DFT results

| Formula | Symmetry | Case | Theory | Remark | Theoretical band gap [eV] |
|---|---|---|---|---|---|
| Sr-Co-Cu-Zn compound SrCoCuZn | No. 160 | - | PBEsol+DMFT | - | 0.00 |
| U-Ru-Ga compound U2RuGa8 | No. 123 | - | hybrid DFT (HSE06) | not the ground state | 0.00 |
| Cu-Co-Al compound CuCo2Al3 | No. 139 | +2.25% [100]/[001] shear strain | DFT-LDA | - | 0.00 |
| chromium gallium fluoride (CrGaF6) | No. 148 | - | DFT (r2SCAN) | - | 2.97 |
| Sn2STe | No. 38 | - | DFT-LDA | doubtful: the gap is so narrow that the bands may be crossed or inverted | 0.08 |
| potassium sodium vanadium oxide (KNa2VO4) | No. 121 | - | SCAN+rVV10 | - | 4.27 |
| CI3F | Pnma | at 6 GPa | r2SCAN+D3(BJ) | - | 1.77 |
| HfZr7C4N | No. 160 | - | LAK | - | 0.00 |